Calculated properties

| compound | system | method | remark | minimum He ion energy to give the threshold recoil [eV] | minimum Ne ion energy to give the threshold recoil [eV] | minimum Ar ion energy to give the threshold recoil [eV] | minimum Kr ion energy to give the threshold recoil [eV] | minimum Xe ion energy to give the threshold recoil [eV] | minimum electron energy to give the threshold recoil [keV] |
|---|---|---|---|---|---|---|---|---|---|
| HCl-modified H-Si(110) (originally one H on each top Si, 4.8 HCl/nm² added) | recoil ejection of Cl from the surface, momentum imparted along the outward normal to the topmost atom, Cl, held to the surface by 1 Cl-Si bond, 1.25 nm² surface cell at 0 K | r2SCAN molecular dynamics | this method missed its lab check on differences between elements' cohesive energies; from the kinematics of one elastic head-on hit from behind, so not a sputtering threshold | 12.7 | 5.02 | 4.66 | 5.56 | 6.93 | 70.2 |